Calculated properties

Crystal & Case & Method & Remark & Result \\
\hline
amorphous In-Ga-Zn oxide (In:Ga:Zn = 1:1:4) & In atom (bonded to 6 O; 3.64 Å from the defect) at an O vacancy (charge 0; the missing O was bonded to 1 Ga and 2 Zn; nearest metals Zn at 1.5 Å, Ga at 1.6 Å, Zn at 1.8 Å, Zn at 3.4 Å and In at 3.6 Å) & HSE06 on r2SCAN geometries & such values missed their lab check, which had only other elements; a learned potential made the glass & indium-115 quadrupolar coupling C_Q -177 MHz \\
substitutional F at the O site in a-InGaZnO with In:Ga:Zn = 2:1:3 & charge -1, as a fluoride ion, with two electrons trapped near it, with F bonded to Zn at 2.01 Å, In at 2.21 Å, In at 2.27 Å & r2SCAN & a learned potential made the glass; in a larger cell the conduction band may take its electrons & largest harmonic vibrational wavenumber with only the defect atoms free to move 359 cm-1; Bader charge q$_{Bader}$ of that F -0.81 e \\
a-SiO$_2$ (4.1 OH/nm²) & reaction O-H* + MoOCl4 → O-MoOCl3* + HCl at a full inhibitor layer of butylphosphonic acid (bound by BuPO3H2 + OH* → PC4H10O3* + H2O; 3.4 per nm²), cell footprint 1.45 nm² & r2SCAN+rVV10 & not checked against measurements; from a constrained structure, not a true saddle; one patch of a glass that a learned potential made; the slab has a lower form; the true top may be higher & apparent activation energy relative to the separated reactants 2.20 eV; E$_a$ from the adsorbed state 3.07 eV; transition-state destabilization by the inhibitor (positive if raised), inhibited minus uninhibited surface at their respective best sites 2.64 eV \\
P21/c monoclinic phase of HfO$_2$ with Sc dopants at 6.25% of cation sites and charge-neutralizing O vacancies at 1.56% of sites & polar-phase (001) in-plane lattice, ε$_∥$ = +3%, this phase in its lowest-energy epitaxial orientation, single quasirandom Hf$_{30}$Sc$_2$O$_{63}$ supercell & PBEsol & not checked against measurements & mean strain-clamped static permittivity, electronic plus ionic 18.5; clamped static ε$_⊥$ with the long axis and the twofold axis in-plane 20.2; mean electronic dielectric constant 4.90; smallest principal value of ε$_r$^S (static) 16.0; intermediate principal component of the static permittivity tensor (clamped) 19.2; largest principal static relative permittivity ε^S 20.3 \\
the reaction Sc(Cp)* → Sc(cyclo[CCHCHCHCH])* + H* on Al/Sc-terminated Al3Sc(111) & - & r2SCAN+rVV10//rev-vdW-DF2 & this method puts whole depositions too far uphill & energy change of the surface reaction, each species adsorbed on its own 0.14 eV \\
isolated Rh atom on suspended single-layer h-BN containing a hexavacancy (one hexagonal ring removed) & adsorption site, 66-atom periodic sheet & r2SCAN+rVV10 & - & ε$_{HOMO}$ relative to E$_{vac}$ on the atom's side -4.88 eV; lowest unoccupied level relative to vacuum on the atom side -3.52 eV \\
indium zinc oxide (amorphous, 2 In per 1 Zn) & O atom (bonded to 3 In and 1 Zn at 1.99 to 2.33 Å), quenched, defect-free, sample ID 1 & r2SCAN & such values missed their lab check; a learned potential made the glass & ¹⁷O quadrupole coupling constant (C_Q) -3.59 MHz; electric field gradient asymmetry parameter 0.21 \\
monoclinic ZrO$_2$($\bar{1}$11), hydroxylated (4.5 bridging OH per nm²) & (cyclopentadienyl)tris(dimethylamido)hafnium adsorbed, cell footprint 1.33 nm² & r2SCAN+rVV10 & a lower, reacted state exists; includes a rearrangement of the surface & adsorption-induced change in cell dipole moment, positive with the positive end outward 0.19 e Å; zero-point energy (ZPE) contribution to the adsorption energy 0.16 eV; harmonic adsorption entropy at 250 °C and 1 bar -287 J/(mol K) \\
Ti-site co-substituted SrTiO$_3$ perovskite (1 Ga + 1 Nb, 8-f.u. cell) & most stable configuration found, fully relaxed, P1 symmetry, pseudocubic a ≤ b ≤ c & PBEsol on r2SCAN+rVV10 geometries & not checked against measurements & average Born effective charge of O along the a axis -3.05 e; average Z*$_{bb}$(O) -3.05 e; average Born effective charge of O along the c axis -3.10 e \\
clean GaP(001)-2×4 with mixed dimers & reaction As4(g) → As4* (adsorption of a growth species), calculated in a cell of 2.36 square nanometers & r2SCAN+rVV10 & - & shortest bond from the adsorbed As to the surface's Ga 3.03 Å \\
a-Al$_2$O$_3$ (7.2 OH/nm²) & reaction O-H* + Si(nPr)Cl3 → O-Si(nPr)Cl2* + HCl (Si(nPr)Cl3 = trichloro(propyl)silane), cell footprint 1.11 nm² & r2SCAN+rVV10 & one patch of a glass that a learned potential made; other bonds change too; the slab has a lower form & Bader charge of the reacting O atom at the transition state -1.57 e; Bader charge of the reacting H atom at the transition state 0.61 e; Bader charge of the reacting Si atom at the transition state 2.99 e; Bader charge of the reacting Cl atom at the transition state -0.72 e \\
a-HfO$_2$ (6.7 OH/nm²) & reaction BuCCH → C6H9* + H* (by C-H scission; BuCCH = 1-hexyne), 1.19 nm² surface unit cell, gas-phase pressure of 10 Pa & transition-state theory on rev-vdW-DF2//r2SCAN+rVV10 & this method missed its lab check on sticking probabilities; one patch of a glass that a learned potential made; with estimated vibrations & log10 of the first-order rate constant for reaction of the adsorbed species, in s⁻¹, at 250 °C 0.0 \\